Calculated properties

Within PBEsol, LiCaSn (P-6m2) is found to have an electronic density of states near the Fermi level (within about 0.2 eV) of 0.390 states/eV per atom.
Within r2SCAN, a neutral native F interstitial in cesium iridium fluoride (Cs3IrF6) (C2/m, No. 12) (30-atom simulation cell) is found to have a largest host-atom relaxation distance of 0.544 Å.
An ultrathin sheet of HfZrS2Se2 (C2/m, No. 12) (1-layer-thick film) was studied in HSE06+D3(BJ), where its electron affinity (EA) equals 5.0 eV.
Within r2SCAN, the (11-20) face of lanthanum cobalt nickel oxide (La2CoNiO6) (R-3, No. 148) (5.4 Å slab) is found to have a surface energy σ of 1.2 J/m².